DFT results

[rev-vdW-DF2] CH3O on Br-precovered Mo(110) (6.2 Br/nm²), simulation cell of 1.12 nm² in the surface plane (remark: this method missed its lab check on clean surfaces): formation energy E_f with respect to gaseous CH4, H2O and H2 = -0.35 eV, E_ads − E_ads(clean surface), positive if weaker = 0.18 eV
[RPBE//rev-vdW-DF2] RuF adsorbed on Ru(0001) precovered with 9.8 NH per nm², 1.02 nm² cell (remark: the same calculation in rev-vdW-DF2 missed its lab check on clean surfaces): formation energy, ΔE_form, using solid Ru, HF gas and H2 gas as references = 1.39 eV, E_ads − E_ads(clean surface), positive if weaker = 1.13 eV